Simulation summary

According to r²SCAN, La4Pt2SiGe5 (Fmm2) has an average nearest-neighbor distance around Si (CN = 3) of 2.430 Å.
At the r²SCAN level, Sr4Au6GaSi (Fmm2, No. 42) shows an average nearest-neighbor distance around Si (CN = 3) of 2.472 Å.